{"formula": "bare TiN(100)", "case": "surface Ti atom (bonded to 5 N, and to N of the adsorbate; 0.1 Å below the adsorbate-free surface's top heavy atom) beside intact adsorbed NEt3, coverage 0.86 per nm²", "xc": "RPBE ΔSCF on r2SCAN+rVV10 geometries", "remark": "its lab check passed, but had no case like this", "binding energy offset of the titanium 2p3/2 photoemission peak from the substrate's own peak [eV]": 0.14}
{"formula": "pristine C54 TiSi₂(001)", "case": "surface Ti atom (bonded to 8 Si, and to C of the adsorbate; 0.1 Å above the adsorbate-free surface's top heavy atom) beside intact adsorbed MgCp2, areal coverage of 0.64 per square nanometer", "xc": "r2SCAN ΔSCF on r2SCAN+rVV10 geometries", "remark": "its lab check passed, but had no case like this; the thin slab distorts; the surface is metastable, as it has a lower form; partly dissociated, with a bond stretched by over 18%", "binding energy offset of the titanium 2p3/2 photoemission peak from the substrate's own peak [eV]": 0.73, "Ti 2p3/2 BE shift from the substrate line (initial-state part only) [eV]": 1.07, "screening component of the substrate-referenced titanium 2p3/2 binding-energy shift [eV]": -0.34}
{"formula": "adsorbate-free Ru(0001)", "case": "Ti atom (in ClTi; bonded to Cl, and to 3 Ru of the surface) of the adsorbed product of the step TiCl2* → TiCl* + Cl* (earlier: TiCl4 dissociates at its bond to Cl, then the fragment gives Cl to the face), areal coverage of 0.99 per square nanometer", "xc": "RPBE ΔSCF on r2SCAN+rVV10 geometries", "remark": "not checked against measurements; the product may have lower forms; less sure for a transition metal in a compound", "ΔBE(Ti 2p3/2) vs. Ti bonded to 4 Cl in gas-phase TiCl₄, after adding the work function Φ of the adsorbate-free surface [eV]": -5.57}